Relaxed structures from a DFT study of Ir(C2H4)2(acac) adsorbed on Ir(211) precovered with 7.7 O per nm²

They can include metastable forms and reference structures, such as a clean host or a free molecule. Learned potentials proposed many of the starting structures, and made any amorphous part.

A slab (C9H15Ir121O16), relaxed in rev-vdW-DF2 with the first 60 atoms held:
161
Lattice="13.643 0 0 -2.7286 13.3674 0 0 0 27.5" pbc="T T F"
Ir 6.822 0 6
Ir -0.273 1.337 6
Ir 6.276 2.674 6
Ir -0.819 4.01 6
Ir 5.73 5.347 6
Ir -1.364 6.684 6
Ir 5.184 8.02 6
Ir -1.91 9.357 6
Ir 4.639 10.694 6
Ir -2.456 12.031 6
Ir 2.183 0.446 6.788
Ir 8.732 1.782 6.788
Ir 1.637 3.119 6.788
Ir 8.186 4.456 6.788
Ir 1.091 5.792 6.788
Ir 7.64 7.129 6.788
Ir 0.546 8.466 6.788
Ir 7.094 9.803 6.788
Ir 0 11.139 6.788
Ir 6.549 12.476 6.788
Ir 11.187 0.891 7.575
Ir 4.093 2.228 7.575
Ir 10.642 3.565 7.575
Ir 3.547 4.901 7.575
Ir 10.096 6.238 7.575
Ir 3.002 7.575 7.575
Ir 9.55 8.912 7.575
Ir 2.456 10.248 7.575
Ir 9.004 11.585 7.575
Ir 1.91 12.922 7.575
Ir 0 0 8.363
Ir 6.549 1.337 8.363
Ir -0.546 2.674 8.363
Ir 6.003 4.01 8.363
Ir -1.091 5.347 8.363
Ir 5.457 6.684 8.363
Ir -1.637 8.02 8.363
Ir 4.912 9.357 8.363
Ir -2.183 10.694 8.363
Ir 4.366 12.031 8.363
Ir 9.004 0.446 9.151
Ir 1.91 1.782 9.151
Ir 8.459 3.119 9.151
Ir 1.364 4.456 9.151
Ir 7.913 5.792 9.151
Ir 0.819 7.129 9.151
Ir 7.367 8.466 9.151
Ir 0.273 9.803 9.151
Ir 6.822 11.139 9.151
Ir -0.273 12.476 9.151
Ir 4.366 0.891 9.938
Ir 10.914 2.228 9.938
Ir 3.82 3.565 9.938
Ir 10.369 4.901 9.938
Ir 3.274 6.238 9.938
Ir 9.823 7.575 9.938
Ir 2.729 8.912 9.938
Ir 9.277 10.248 9.938
Ir 2.183 11.585 9.938
Ir 8.732 12.922 9.938
Ir 13.352 1.331 10.698
Ir 6.249 2.675 10.711
Ir 12.798 4.012 10.712
Ir 5.709 5.345 10.726
Ir 12.252 6.67 10.708
Ir 5.165 8.009 10.708
Ir 11.707 9.357 10.709
Ir 4.613 10.7 10.712
Ir 11.163 12.021 10.717
Ir 4.072 13.356 10.704
Ir 8.174 4.457 11.448
Ir 1.073 5.788 11.441
Ir -0.02 11.132 11.442
Ir 6.54 12.472 11.441
Ir 2.167 0.439 11.505
Ir 8.723 1.777 11.494
Ir 1.608 3.114 11.495
Ir 7.63 7.126 11.469
Ir 0.519 8.457 11.496
Ir 7.06 9.803 11.49
Ir 11.181 0.892 12.292
Ir 4.114 2.238 12.32
Ir 10.654 3.564 12.308
Ir 3.546 4.898 12.291
Ir 10.075 6.229 12.304
Ir 2.993 7.572 12.303
Ir 9.545 8.916 12.297
Ir 2.456 10.236 12.281
Ir 9.005 11.578 12.298
Ir 1.923 12.915 12.294
Ir 13.632 0.02 13.087
Ir 6.555 1.32 13.059
Ir -0.538 2.641 13.088
Ir 5.99 3.982 13.137
Ir 11.982 8.015 13.064
Ir 4.894 9.364 13.072
Ir 11.424 10.691 13.146
Ir 12.519 5.335 13.161
Ir 5.403 6.696 13.16
Ir 4.342 12.032 13.166
Ir 8.99 0.463 13.806
Ir 1.907 1.786 13.802
Ir 8.473 3.091 13.793
Ir 1.334 4.431 13.806
Ir 0.783 7.151 13.813
Ir 7.365 8.512 13.805
Ir 0.253 9.747 13.822
Ir 6.814 11.105 13.816
Ir -0.255 12.495 13.843
Ir 7.926 5.78 13.879
Ir 4.37 0.763 14.616
Ir 3.739 3.663 14.628
Ir 2.125 11.575 14.581
Ir 10.909 2.18 14.655
Ir 10.366 4.943 14.673
Ir 3.257 6.247 14.705
Ir 9.904 7.56 14.667
Ir 2.722 8.886 14.664
Ir 9.234 10.258 14.672
Ir 8.798 12.937 14.664
O 7.111 4.135 14.873
O 0.017 5.577 14.882
O 6.549 6.997 14.852
O -1.071 10.931 14.864
O 5.513 12.264 14.89
O 4.844 2.336 15.719
O 10.988 3.623 15.945
O 2.731 10.417 15.944
O 11.416 0.933 16.04
O 3.302 7.668 16.032
O 9.919 8.993 15.963
O 9.309 11.644 16.013
H -0.001 2.794 16.114
O 3.701 4.924 16.075
O 10.365 6.296 16.06
H 3.826 13.329 16.265
O 2.268 1.666 16.879
C 0.112 2.533 17.18
C 6.138 0.038 17.27
Ir 4.229 1.161 17.277
H -0.302 1.521 17.293
H -0.397 12.615 17.356
H 6.733 2.103 17.512
C 1.56 2.542 17.53
H 1.231 11.782 17.545
H -0.472 3.245 17.773
H 3.276 12.45 17.781
C 0.607 12.644 17.785
C 6.272 1.229 17.982
C 2.044 3.479 18.441
O 4.353 2.863 18.554
C 3.385 3.66 18.81
H 1.324 4.197 18.827
H 4.112 5.645 18.792
C 3.585 0.039 18.959
H 6.234 1.246 19.072
H 2.76 0.558 19.455
C 3.788 4.907 19.544
H 1.681 13.129 19.62
H 2.95 5.335 20.106
H 4.636 4.705 20.21

A slab (C9H15Ir121O16), relaxed in rev-vdW-DF2 with the first 60 atoms held:
161
Lattice="13.643 0 0 -2.7286 13.3674 0 0 0 27.5" pbc="T T F"
Ir 6.822 0 6
Ir -0.273 1.337 6
Ir 6.276 2.674 6
Ir -0.819 4.01 6
Ir 5.73 5.347 6
Ir -1.364 6.684 6
Ir 5.184 8.02 6
Ir -1.91 9.357 6
Ir 4.639 10.694 6
Ir -2.456 12.031 6
Ir 2.183 0.446 6.788
Ir 8.732 1.782 6.788
Ir 1.637 3.119 6.788
Ir 8.186 4.456 6.788
Ir 1.091 5.792 6.788
Ir 7.64 7.129 6.788
Ir 0.546 8.466 6.788
Ir 7.094 9.803 6.788
Ir 0 11.139 6.788
Ir 6.549 12.476 6.788
Ir 11.187 0.891 7.575
Ir 4.093 2.228 7.575
Ir 10.642 3.565 7.575
Ir 3.547 4.901 7.575
Ir 10.096 6.238 7.575
Ir 3.002 7.575 7.575
Ir 9.55 8.912 7.575
Ir 2.456 10.248 7.575
Ir 9.004 11.585 7.575
Ir 1.91 12.922 7.575
Ir 0 0 8.363
Ir 6.549 1.337 8.363
Ir -0.546 2.674 8.363
Ir 6.003 4.01 8.363
Ir -1.091 5.347 8.363
Ir 5.457 6.684 8.363
Ir -1.637 8.02 8.363
Ir 4.912 9.357 8.363
Ir -2.183 10.694 8.363
Ir 4.366 12.031 8.363
Ir 9.004 0.446 9.151
Ir 1.91 1.782 9.151
Ir 8.459 3.119 9.151
Ir 1.364 4.456 9.151
Ir 7.913 5.792 9.151
Ir 0.819 7.129 9.151
Ir 7.367 8.466 9.151
Ir 0.273 9.803 9.151
Ir 6.822 11.139 9.151
Ir -0.273 12.476 9.151
Ir 4.366 0.891 9.938
Ir 10.914 2.228 9.938
Ir 3.82 3.565 9.938
Ir 10.369 4.901 9.938
Ir 3.274 6.238 9.938
Ir 9.823 7.575 9.938
Ir 2.729 8.912 9.938
Ir 9.277 10.248 9.938
Ir 2.183 11.585 9.938
Ir 8.732 12.922 9.938
Ir 13.352 1.331 10.702
Ir 6.249 2.674 10.709
Ir 12.8 4.004 10.701
Ir 5.71 5.351 10.732
Ir 12.251 6.68 10.698
Ir 5.163 8.006 10.715
Ir 11.707 9.357 10.712
Ir 4.611 10.7 10.714
Ir 11.163 12.02 10.717
Ir 4.071 13.354 10.704
Ir -0.022 11.128 11.443
Ir 6.539 12.47 11.442
Ir 2.163 0.444 11.507
Ir 8.717 1.772 11.488
Ir 1.608 3.122 11.5
Ir 8.173 4.459 11.454
Ir 1.06 5.783 11.47
Ir 7.642 7.132 11.452
Ir 0.52 8.45 11.504
Ir 7.059 9.801 11.492
Ir 11.183 0.895 12.294
Ir 4.113 2.241 12.316
Ir 10.643 3.556 12.293
Ir 3.556 4.9 12.28
Ir 10.063 6.232 12.299
Ir 3.006 7.568 12.289
Ir 9.547 8.915 12.301
Ir 2.453 10.232 12.285
Ir 9 11.58 12.298
Ir 1.922 12.92 12.295
Ir 13.624 0.017 13.08
Ir 6.556 1.32 13.059
Ir -0.532 2.673 13.1
Ir 5.986 3.987 13.147
Ir 12.514 5.333 13.062
Ir 12 7.985 13.076
Ir 4.893 9.364 13.076
Ir 11.416 10.692 13.143
Ir 5.387 6.688 13.217
Ir 4.342 12.032 13.171
Ir 8.993 0.47 13.809
Ir 1.908 1.803 13.8
Ir 8.484 3.086 13.794
Ir 1.283 4.426 13.838
Ir 0.739 7.136 13.843
Ir 7.361 8.49 13.791
Ir 0.249 9.744 13.815
Ir 6.814 11.104 13.814
Ir -0.256 12.497 13.837
Ir 7.927 5.8 13.874
Ir 4.365 0.771 14.612
Ir 3.764 3.631 14.632
Ir 2.114 11.575 14.578
Ir 10.92 2.205 14.657
Ir 10.457 4.949 14.665
Ir 3.261 6.254 14.704
Ir 9.921 7.557 14.667
Ir 2.716 8.917 14.665
Ir 9.228 10.252 14.672
Ir 8.799 12.938 14.663
O 7.141 4.138 14.865
O 6.552 6.993 14.885
O -1.078 10.931 14.857
O 5.518 12.265 14.891
O 1.198 5.821 15.309
O 4.888 2.312 15.734
O 11.435 0.945 16.029
O 11.015 3.631 15.964
O 3.903 4.925 16.012
O 10.437 6.301 16.048
O 3.413 7.737 15.982
O 9.897 8.986 15.968
O 2.688 10.438 15.969
O 9.301 11.643 16.011
H 0.02 3.021 16.142
H 3.794 13.28 16.284
O 2.265 1.713 16.878
H -0.29 1.641 17.196
C 0.136 2.654 17.177
Ir 4.215 1.158 17.28
C 3.368 13.357 17.285
H -0.462 12.663 17.351
C 1.587 2.621 17.517
H 6.737 2.037 17.55
H 1.144 11.789 17.555
H -0.434 3.317 17.836
H 3.206 12.4 17.785
C 0.54 12.667 17.788
C 6.252 1.171 18.008
C 2.105 3.566 18.401
O 4.387 2.866 18.542
H 4.291 5.646 18.711
C 3.449 3.708 18.77
H 1.409 4.318 18.768
C 3.527 0.06 18.962
H 6.201 1.18 19.098
H 2.712 0.601 19.45
C 3.898 4.955 19.476
H 1.611 13.129 19.631
H 3.067 5.451 19.991
H 4.709 4.73 20.179

A slab (C9H15Ir121O16), relaxed in rev-vdW-DF2 with the first 60 atoms held:
161
Lattice="13.643 0 0 -2.7286 13.3674 0 0 0 27.5" pbc="T T F"
Ir 6.822 0 6
Ir -0.273 1.337 6
Ir 6.276 2.674 6
Ir -0.819 4.01 6
Ir 5.73 5.347 6
Ir -1.364 6.684 6
Ir 5.184 8.02 6
Ir -1.91 9.357 6
Ir 4.639 10.694 6
Ir -2.456 12.031 6
Ir 2.183 0.446 6.788
Ir 8.732 1.782 6.788
Ir 1.637 3.119 6.788
Ir 8.186 4.456 6.788
Ir 1.091 5.792 6.788
Ir 7.64 7.129 6.788
Ir 0.546 8.466 6.788
Ir 7.094 9.803 6.788
Ir 0 11.139 6.788
Ir 6.549 12.476 6.788
Ir 11.187 0.891 7.575
Ir 4.093 2.228 7.575
Ir 10.642 3.565 7.575
Ir 3.547 4.901 7.575
Ir 10.096 6.238 7.575
Ir 3.002 7.575 7.575
Ir 9.55 8.912 7.575
Ir 2.456 10.248 7.575
Ir 9.004 11.585 7.575
Ir 1.91 12.922 7.575
Ir 0 0 8.363
Ir 6.549 1.337 8.363
Ir -0.546 2.674 8.363
Ir 6.003 4.01 8.363
Ir -1.091 5.347 8.363
Ir 5.457 6.684 8.363
Ir -1.637 8.02 8.363
Ir 4.912 9.357 8.363
Ir -2.183 10.694 8.363
Ir 4.366 12.031 8.363
Ir 9.004 0.446 9.151
Ir 1.91 1.782 9.151
Ir 8.459 3.119 9.151
Ir 1.364 4.456 9.151
Ir 7.913 5.792 9.151
Ir 0.819 7.129 9.151
Ir 7.367 8.466 9.151
Ir 0.273 9.803 9.151
Ir 6.822 11.139 9.151
Ir -0.273 12.476 9.151
Ir 4.366 0.891 9.938
Ir 10.914 2.228 9.938
Ir 3.82 3.565 9.938
Ir 10.369 4.901 9.938
Ir 3.274 6.238 9.938
Ir 9.823 7.575 9.938
Ir 2.729 8.912 9.938
Ir 9.277 10.248 9.938
Ir 2.183 11.585 9.938
Ir 8.732 12.922 9.938
Ir 13.352 1.33 10.699
Ir 6.251 2.664 10.695
Ir 12.797 4.016 10.721
Ir 5.704 5.357 10.713
Ir 12.255 6.669 10.715
Ir 5.163 8.012 10.709
Ir 11.705 9.358 10.71
Ir 4.614 10.701 10.715
Ir 11.163 12.019 10.717
Ir 4.071 13.356 10.709
Ir 1.084 5.794 11.43
Ir -0.019 11.132 11.443
Ir 6.54 12.476 11.445
Ir 2.164 0.435 11.501
Ir 8.722 1.788 11.505
Ir 1.611 3.117 11.497
Ir 8.158 4.452 11.479
Ir 7.63 7.116 11.481
Ir 0.518 8.456 11.496
Ir 7.061 9.795 11.495
Ir 11.179 0.893 12.296
Ir 4.11 2.234 12.31
Ir 10.668 3.569 12.29
Ir 3.538 4.901 12.29
Ir 10.097 6.226 12.287
Ir 2.991 7.571 12.305
Ir 9.541 8.913 12.296
Ir 2.452 10.239 12.281
Ir 9.008 11.582 12.3
Ir 1.926 12.921 12.298
Ir 5.986 3.984 13.047
Ir 13.636 0.021 13.086
Ir 6.558 1.358 13.07
Ir -0.531 2.643 13.093
Ir 11.98 8.015 13.07
Ir 4.888 9.364 13.072
Ir 11.424 10.695 13.149
Ir 12.498 5.334 13.208
Ir 5.419 6.678 13.168
Ir 4.346 12.035 13.162
Ir 8.992 0.477 13.807
Ir 1.916 1.791 13.8
Ir 8.423 3.091 13.828
Ir 1.334 4.44 13.803
Ir 0.776 7.142 13.808
Ir 7.363 8.495 13.812
Ir 0.253 9.748 13.82
Ir 6.821 11.102 13.816
Ir -0.251 12.501 13.845
Ir 7.87 5.757 13.862
Ir 4.379 0.775 14.616
Ir 3.803 3.676 14.62
Ir 2.128 11.579 14.582
Ir 10.94 2.166 14.655
Ir 10.345 4.898 14.668
Ir 3.264 6.247 14.701
Ir 9.906 7.625 14.672
Ir 2.722 8.885 14.665
Ir 9.234 10.225 14.673
Ir 8.79 12.947 14.66
O 0.022 5.573 14.899
O 6.537 6.993 14.882
O -1.067 10.933 14.864
O 5.519 12.268 14.883
O 8.348 4.412 15.351
O 4.892 2.342 15.715
O 11.123 3.609 15.907
O 2.734 10.42 15.943
O 10.524 6.356 15.963
O 3.282 7.664 16.036
O 9.864 9.002 16.029
O 9.333 11.644 15.98
O 11.418 0.912 16.059
H 0.031 2.874 16.14
O 3.74 4.926 16.069
H 3.848 13.331 16.258
O 2.304 1.687 16.882
C 0.151 2.558 17.19
C 6.166 0.045 17.265
Ir 4.264 1.177 17.276
H -0.258 1.54 17.255
H -0.371 12.638 17.371
H 6.776 2.106 17.5
C 1.6 2.564 17.536
H 1.255 11.8 17.559
H -0.435 3.239 17.818
H 3.302 12.458 17.779
C 0.636 12.666 17.796
C 6.312 1.237 17.973
C 2.091 3.502 18.442
O 4.4 2.883 18.544
C 3.434 3.684 18.8
H 1.374 4.222 18.831
H 4.192 5.657 18.766
C 3.619 0.066 18.965
H 6.278 1.256 19.063
H 2.798 0.59 19.461
C 3.847 4.934 19.524
H 1.717 13.157 19.626
H 3.008 5.382 20.069
H 4.683 4.728 20.203

A slab (C9H15Ir121O16, net moment 0.4 μB), relaxed in rev-vdW-DF2 with the first 60 atoms held:
161
Lattice="13.643 0 0 -2.7286 13.3674 0 0 0 27.5" pbc="T T F"
Ir 6.822 0 6
Ir -0.273 1.337 6
Ir 6.276 2.674 6
Ir -0.819 4.01 6
Ir 5.73 5.347 6
Ir -1.364 6.684 6
Ir 5.184 8.02 6
Ir -1.91 9.357 6
Ir 4.639 10.694 6
Ir -2.456 12.031 6
Ir 2.183 0.446 6.788
Ir 8.732 1.782 6.788
Ir 1.637 3.119 6.788
Ir 8.186 4.456 6.788
Ir 1.091 5.792 6.788
Ir 7.64 7.129 6.788
Ir 0.546 8.466 6.788
Ir 7.094 9.803 6.788
Ir 0 11.139 6.788
Ir 6.549 12.476 6.788
Ir 11.187 0.891 7.575
Ir 4.093 2.228 7.575
Ir 10.642 3.565 7.575
Ir 3.547 4.901 7.575
Ir 10.096 6.238 7.575
Ir 3.002 7.575 7.575
Ir 9.55 8.912 7.575
Ir 2.456 10.248 7.575
Ir 9.004 11.585 7.575
Ir 1.91 12.922 7.575
Ir 0 0 8.363
Ir 6.549 1.337 8.363
Ir -0.546 2.674 8.363
Ir 6.003 4.01 8.363
Ir -1.091 5.347 8.363
Ir 5.457 6.684 8.363
Ir -1.637 8.02 8.363
Ir 4.912 9.357 8.363
Ir -2.183 10.694 8.363
Ir 4.366 12.031 8.363
Ir 9.004 0.446 9.151
Ir 1.91 1.782 9.151
Ir 8.459 3.119 9.151
Ir 1.364 4.456 9.151
Ir 7.913 5.792 9.151
Ir 0.819 7.129 9.151
Ir 7.367 8.466 9.151
Ir 0.273 9.803 9.151
Ir 6.822 11.139 9.151
Ir -0.273 12.476 9.151
Ir 4.366 0.891 9.938
Ir 10.914 2.228 9.938
Ir 3.82 3.565 9.938
Ir 10.369 4.901 9.938
Ir 3.274 6.238 9.938
Ir 9.823 7.575 9.938
Ir 2.729 8.912 9.938
Ir 9.277 10.248 9.938
Ir 2.183 11.585 9.938
Ir 8.732 12.922 9.938
Ir 13.346 1.323 10.708
Ir 6.254 2.669 10.697
Ir 12.796 4.012 10.712
Ir 5.699 5.351 10.714
Ir 12.255 6.673 10.717
Ir 5.159 8.009 10.708
Ir 11.711 9.354 10.697
Ir 4.608 10.696 10.711
Ir 11.158 12.036 10.72
Ir 4.068 13.357 10.717
Ir 2.174 0.444 11.447
Ir 1.076 5.788 11.439
Ir 7.626 7.126 11.443
Ir 6.534 12.471 11.441
Ir 8.709 1.773 11.492
Ir 1.613 3.116 11.5
Ir 8.152 4.458 11.477
Ir 0.524 8.456 11.492
Ir 7.068 9.801 11.497
Ir -0.032 11.141 11.483
Ir 11.186 0.891 12.302
Ir 4.085 2.231 12.294
Ir 10.657 3.569 12.307
Ir 3.547 4.901 12.307
Ir 10.094 6.23 12.293
Ir 2.993 7.575 12.302
Ir 9.544 8.915 12.285
Ir 2.468 10.253 12.301
Ir 9.014 11.59 12.326
Ir 1.91 12.912 12.3
Ir 6.534 1.359 13.084
Ir 13.09 2.67 13.071
Ir 6.009 3.983 13.087
Ir 11.995 8.044 13.088
Ir 4.9 9.355 13.072
Ir -2.174 10.666 13.086
Ir 12.529 5.345 13.165
Ir 5.417 6.667 13.165
Ir 4.342 12.028 13.159
Ir 10.899 13.358 13.173
Ir 8.987 0.463 13.807
Ir 1.901 1.816 13.82
Ir 8.435 3.126 13.77
Ir 1.364 4.422 13.821
Ir 7.891 5.762 13.805
Ir 0.794 7.143 13.81
Ir 7.346 8.49 13.816
Ir 0.271 9.802 13.774
Ir 6.827 11.096 13.815
Ir -0.282 12.445 13.812
Ir 10.895 2.187 14.632
Ir 10.288 4.968 14.65
Ir 9.289 10.152 14.642
Ir 4.452 0.902 14.666
Ir 3.833 3.552 14.669
Ir 3.262 6.253 14.675
Ir 9.906 7.584 14.673
Ir 2.721 8.876 14.661
Ir 2.126 11.608 14.668
Ir 8.71 12.985 14.65
O 1.146 0.248 14.893
O 0.037 5.564 14.887
O 6.59 6.923 14.869
O 5.501 12.245 14.878
O 10.977 3.647 15.877
O 2.805 10.322 15.943
O 9.339 11.638 15.871
O 4.47 2.308 16.005
O 3.855 4.956 15.989
O 3.234 7.631 16.042
O 9.893 8.977 16.035
O 2.202 12.98 16.033
O 10.318 6.288 16.055
O 11.186 0.909 16.151
H 7.954 3.307 16.619
H 12.988 2.977 16.67
H 7.509 0.092 17.253
H 6.842 10.654 17.345
H 6.712 2.292 17.408
H 0.479 0.084 17.462
C 7.703 2.742 17.538
H 5.13 11.175 17.511
C 8.504 0.359 17.609
C -0.462 2.604 17.677
C 8.779 1.726 17.781
H 0.547 2.213 17.838
C 6.136 11.255 17.94
H 10.173 12.146 17.9
C 6.623 12.672 17.986
O 9.915 2.222 18.138
C 10.588 13.128 18.125
Ir 11.677 1.144 18.219
H 7.686 3.477 18.356
O 7.832 12.812 18.422
H 11.615 3.793 18.584
C 12.423 3.081 18.759
H 6.138 10.832 18.956
C 13.18 0.292 19.431
H 0.248 1.034 19.805
H 12.837 3.065 19.771
H 9.965 13.055 20.203

A slab (C9H15Ir121O16, net moment 0.4 μB), relaxed in rev-vdW-DF2 with the first 60 atoms held:
161
Lattice="13.643 0 0 -2.7286 13.3674 0 0 0 32.5" pbc="T T F"
Ir 6.822 0 6
Ir -0.273 1.337 6
Ir 6.276 2.674 6
Ir -0.819 4.01 6
Ir 5.73 5.347 6
Ir -1.364 6.684 6
Ir 5.184 8.02 6
Ir -1.91 9.357 6
Ir 4.639 10.694 6
Ir -2.456 12.031 6
Ir 2.183 0.446 6.788
Ir 8.732 1.782 6.788
Ir 1.637 3.119 6.788
Ir 8.186 4.456 6.788
Ir 1.091 5.792 6.788
Ir 7.64 7.129 6.788
Ir 0.546 8.466 6.788
Ir 7.094 9.803 6.788
Ir 0 11.139 6.788
Ir 6.549 12.476 6.788
Ir 11.187 0.891 7.575
Ir 4.093 2.228 7.575
Ir 10.642 3.565 7.575
Ir 3.547 4.901 7.575
Ir 10.096 6.238 7.575
Ir 3.002 7.575 7.575
Ir 9.55 8.912 7.575
Ir 2.456 10.248 7.575
Ir 9.004 11.585 7.575
Ir 1.91 12.922 7.575
Ir 0 0 8.363
Ir 6.549 1.337 8.363
Ir -0.546 2.674 8.363
Ir 6.003 4.01 8.363
Ir -1.091 5.347 8.363
Ir 5.457 6.684 8.363
Ir -1.637 8.02 8.363
Ir 4.912 9.357 8.363
Ir -2.183 10.694 8.363
Ir 4.366 12.031 8.363
Ir 9.004 0.446 9.151
Ir 1.91 1.782 9.151
Ir 8.459 3.119 9.151
Ir 1.364 4.456 9.151
Ir 7.913 5.792 9.151
Ir 0.819 7.129 9.151
Ir 7.367 8.466 9.151
Ir 0.273 9.803 9.151
Ir 6.822 11.139 9.151
Ir -0.273 12.476 9.151
Ir 4.366 0.891 9.938
Ir 10.914 2.228 9.938
Ir 3.82 3.565 9.938
Ir 10.369 4.901 9.938
Ir 3.274 6.238 9.938
Ir 9.823 7.575 9.938
Ir 2.729 8.912 9.938
Ir 9.277 10.248 9.938
Ir 2.183 11.585 9.938
Ir 8.732 12.922 9.938
Ir 13.34 1.34 10.709
Ir 6.255 2.663 10.71
Ir 12.802 3.994 10.714
Ir 5.702 5.35 10.71
Ir 12.256 6.687 10.707
Ir 5.158 8.015 10.728
Ir 11.711 9.345 10.716
Ir 4.614 10.679 10.71
Ir 11.172 12.029 10.695
Ir 4.067 13.366 10.711
Ir 8.713 1.781 11.445
Ir 1.632 3.12 11.446
Ir 0.533 8.46 11.447
Ir 2.152 0.446 11.478
Ir 8.163 4.448 11.499
Ir 1.058 5.788 11.496
Ir 7.619 7.13 11.451
Ir 7.084 9.794 11.461
Ir -0.021 11.128 11.487
Ir 6.524 12.476 11.501
Ir 11.205 0.898 12.291
Ir 4.092 2.219 12.295
Ir 10.635 3.578 12.287
Ir 3.541 4.904 12.299
Ir 10.091 6.239 12.299
Ir 3.006 7.573 12.313
Ir 9.534 8.903 12.311
Ir 2.441 10.248 12.301
Ir 9.002 11.58 12.275
Ir 1.923 12.93 12.3
Ir 5.988 3.996 13.07
Ir 12.532 5.338 13.068
Ir 11.443 10.724 13.081
Ir 4.347 12.036 13.064
Ir -2.718 13.351 13.085
Ir 6.522 1.322 13.153
Ir 13.083 2.654 13.171
Ir 5.417 6.654 13.155
Ir 11.973 8.019 13.165
Ir 4.86 9.361 13.161
Ir 1.9 1.751 13.809
Ir 8.441 3.146 13.818
Ir 1.334 4.481 13.815
Ir 7.917 5.763 13.796
Ir 0.808 7.088 13.815
Ir 0.242 9.824 13.809
Ir 6.808 11.147 13.802
Ir -0.28 12.474 13.769
Ir 9.063 0.406 13.862
Ir 7.373 8.453 13.886
Ir 10.908 2.152 14.615
Ir 8.693 12.973 14.597
Ir 4.303 0.911 14.663
Ir 3.886 3.571 14.663
Ir 10.362 4.934 14.656
Ir 3.21 6.198 14.679
Ir 9.841 7.605 14.71
Ir 2.696 8.939 14.673
Ir 9.379 10.22 14.657
Ir 2.166 11.547 14.66
O 7.688 1.545 14.859
O 0.597 2.907 14.892
O 6.562 6.805 14.87
O -0.509 8.245 14.874
O 5.989 9.655 14.868
O 11.037 3.524 15.894
O 9.417 11.814 15.88
O 4.356 2.279 16.03
O 3.85 4.961 16.013
O 10.45 6.291 16.011
O 3.257 7.623 15.978
O 2.668 10.306 16.05
O 2.21 12.985 15.956
O 9.804 8.995 16.076
H 0.826 0.054 16.887
H -0.029 1.615 17.056
H 3.004 0.35 17.646
C 0.364 0.743 17.605
H 13.151 0.248 18.086
H 5.243 0.238 18.316
C 2.7 0.936 18.512
C 1.336 1.216 18.643
H 5.604 1.955 18.58
C 5.153 1.058 19.037
C 3.724 1.362 19.367
O 0.797 1.892 19.608
H 5.71 0.833 19.956
H -0.411 4.028 20.416
O 3.557 2.045 20.455
Ir 1.786 2.714 21.17
C 0.075 3.939 21.391
H 12.933 1.946 21.745
H 3.872 4.27 21.771
H 0.29 4.889 21.886
C -0.091 2.753 22.146
C 2.936 4.081 22.302
H 2.381 4.977 22.587
H 3.598 2.151 23.05
C 2.778 2.875 23.03
H -0.013 2.773 23.236
H 2.103 2.827 23.887
